Simulation summary

* lanthanum stannate pyrochlore, holes: HSE06 + spin-orbit coupling absolute Seebeck coefficient S(T = 600 K) at doping level N = 1e+18 cm⁻³ 762 μV/K, absolute Seebeck coefficient S(T = 600 K) at doping level N = 1e+19 cm⁻³ 564 μV/K, absolute Seebeck coefficient S(T = 600 K) at doping level N = 1e+20 cm⁻³ 367 μV/K, absolute Seebeck coefficient S(T = 600 K) at doping level N = 1e+21 cm⁻³ 175 μV/K
* LiSr2NH2 (space group Pnma): r2SCAN max. phonon frequency 897 cm-1, highest zone-centre LO frequency 897 cm-1, average phonon wavenumber 391 cm-1, T_D derived from the average phonon frequency 750 K, maximum phonon gap 30 cm-1, phonon zero-point energy E_ZP 72.7 meV atom⁻¹
* Sc2Se3 (space group Fddd), holes: r2SCAN + spin-orbit coupling (remark: The undoped crystal's own electrons and holes change the coefficient by 10 μV/K or more up to 10¹⁸ per cm³ at 900 K, and the second set's often at heavier doping and lower temperature too. Those values hang on the gap, and on giving electrons and holes the same relaxation time. r2SCAN usually makes a gap too narrow. HSE06 gives these bands a gap of 1.30 eV) absolute Seebeck coefficient S(T = 900 K) at doping level N = 1e+18 cm⁻³ 320 μV/K, absolute Seebeck coefficient S(T = 900 K) at doping level N = 1e+19 cm⁻³ 394 μV/K, absolute Seebeck coefficient S(T = 900 K) at doping level N = 1e+20 cm⁻³ 210 μV/K, absolute Seebeck coefficient S(T = 900 K) at doping level N = 1e+21 cm⁻³ 72 μV/K
* BiSb3Te6 (space group P21/m): r2SCAN+rVV10 (remark: without LO-TO splitting) top zone-centre optical mode 170 cm-1
* alpha-titanium monoxide, at 600 K: r2SCAN+U phonon thermal conductivity in the a direction inside one 100 nm grain 7.0 W m-1 K-1, phonon thermal conductivity in the b direction inside one 100 nm grain 7.4 W m-1 K-1, grain-interior phonon thermal conductivity parallel to c at 100 nm grain size 6.1 W m-1 K-1
* trigonal Ga2Mg2Se2S3 (space group P-3m1), holes: r2SCAN + spin-orbit coupling largest ratio of power factor to scattering time at room temperature 9.7 ×10¹⁰ W/(m K² s), largest ratio of power factor to scattering time at 600 K 19 ×10¹⁰ W/(m K² s), largest ratio of power factor to scattering time at 900 K 30 ×10¹⁰ W/(m K² s)
* BiCuOTe (space group P4/nmm): HSE06 + spin-orbit coupling ratio of a-axis electrical conductivity to relaxation time at room temperature without doping 0.063 ×10¹⁸ per Ω m s, ratio of a-axis electrical conductivity to relaxation time at 600 K without doping 1.8 ×10¹⁸ per Ω m s, ratio of a-axis electrical conductivity to relaxation time at 900 K without doping 7.0 ×10¹⁸ per Ω m s, σ_cc/τ at zero doping and T = 300 K 0.021 ×10¹⁸ per Ω m s, σ_cc/τ at zero doping and T = 600 K 0.68 ×10¹⁸ per Ω m s, σ_cc/τ at zero doping and T = 900 K 2.8 ×10¹⁸ per Ω m s
* KSi2N3 (space group Cmc21), at 600 K: r2SCAN 100 × F_cubic/F_harmonic at classical thermal displacements 16, percent 4-phonon contribution to τ⁻¹ of heat-carrying phonons 7, coherences' conductivity κ_C as a percentage of total lattice thermal conductivity 2